DFT results

Ti4PtAg intermetallic [Cmmm, orthorhombic] by r²SCAN → V/N 16.4 Å³ per atom